B₂HfO₅ (space group P2₁) | DFT (r2SCAN) | net magnetic moment: 0.0 μB per atom
AsBiInLa (space group P2₁/m) | r2SCAN+rVV10 | net magnetic moment: 0.0 μB per atom
SSc₃Se₃ (space group I4₁32) | DFT (r2SCAN) | net magnetic moment: 0.0 μB per atom
Nb6SnBi (space group Pm-3) | DFT (r2SCAN) | net magnetic moment: 0.0 μB per atom
Al₄La₂O₁₅Sr₆ (space group Cmc2₁) | DFT (r2SCAN) | net magnetic moment: 0.0 μB per atom
Pt₆ScV (space group Fm3̄m) | DFT (r2SCAN) | net magnetic moment: 0.1 μB per atom
BiSb₃Zn₂ (space group P2₁/c) | DFT (r2SCAN) | net magnetic moment: 0.0 μB per atom
PtSeSn (space group P2₁3) | r2SCAN+rVV10 | net magnetic moment: 0.0 μB per atom